Computed values

Formula  Case  Functional  Remark  Result
GaN (hexagonal, P63mc) with 6.25% O occupancy on the N site (2.7×10²¹ cm⁻³)  periodic dopants in the neutral charge state, lattice vectors of the r2SCAN-relaxed undoped host, spin-orbit effects omitted  r2SCAN  not checked against measurements; the Fermi level is uncertain  Fermi energy measured from the bottom of the conduction band 1.831 eV
zirconium-doped R3m InGaZnO4 with a dopant concentration of 1.4×10²¹ cm⁻³ (11.1% of the indium sites)  gallium and zinc occupying different crystal layers, neutral dopant superlattice, r2SCAN cell parameters of the undoped host, SOC excluded  LAK on r2SCAN geometries  not checked against measurements  Fermi energy measured from the bottom of the conduction band 1.249 eV
Hf-substituted R3m InGaZnO4 (In-site fraction 6.25%, dopant density 7.7×10²⁰ cm⁻³)  crystal with Ga and Zn in separate layers, periodic array of neutral dopants, at the undoped r2SCAN lattice, site symmetry 3m, no spin-orbit coupling  TASK on r2SCAN geometries  not checked against measurements; another form is close in energy, and other methods may prefer it  Fermi level position above the conduction band edge of the undoped host in the rigid-band approximation (RBA) at the same electron count 0.918 eV; rigid-band density of states at the Fermi level of the undoped host at the same electron concentration 1.5e+21 per eV per cm³
cubic In2O3 (Ia-3) doped with 1.9×10²¹ cm⁻³ Si (6.25% of the In sites)  dopants: neutral and periodic, site neighbors: 6 O, lattice: undoped r2SCAN, site symmetry: -3, SOC: off  HSE06 on r2SCAN geometries  not checked against measurements; another form is close in energy, and other methods may prefer it  ε_F − ε_c for the undoped host with a jellium background at matched electron concentration 1.774 eV
In-site-doped InP (F-43m) with 6.1×10²⁰ Sn atoms per cm³ (3.12% of that sublattice)  regular array of uncharged dopant atoms, r2SCAN+rVV10-optimized cell of the undoped host, spin-orbit effects omitted  r2SCAN  not checked against measurements; the sampled k-points may miss some valleys  ε_F − ε_c for the undoped host with a jellium background at matched electron concentration 0.919 eV
Sb-doped Si (Fd-3m, 3.12 at.% substitutional Sb, 1.5×10²¹ cm⁻³)  periodic dopants in the neutral charge state, lattice vectors of the r2SCAN-relaxed undoped host, spin-orbit effects omitted  r2SCAN  not checked against measurements  Fermi level position above the conduction band edge of the undoped host in the rigid-band approximation (RBA) at the same electron count 0.349 eV; rigid-band density of states at the Fermi level of the undoped host at the same electron concentration 7.8e+21 per eV per cm³
P6₃mc phase of ZnO with 2.08% of its zinc atoms replaced by antimony (8.8×10²⁰ cm⁻³)  neutral dopants in a periodic supercell, lattice constants fixed at the undoped r2SCAN values, 3m site symmetry, without SOC  TASK on r2SCAN geometries  not checked against measurements; another form is close in energy, and other methods may prefer it  ε_F − ε_c for the undoped host with a jellium background at matched electron concentration 0.987 eV
GaAs (F-43m) with Si on 1.56% of the Ga sites (3.4×10²⁰ cm⁻³)  periodic array of neutral dopants, at the undoped r2SCAN lattice, no spin-orbit coupling  r2SCAN  not checked against measurements  Fermi level position above the conduction band edge of the undoped host in the rigid-band approximation (RBA) at the same electron count 0.624 eV; rigid-band density of states at the Fermi level of the undoped host at the same electron concentration 2.4e+21 per eV per cm³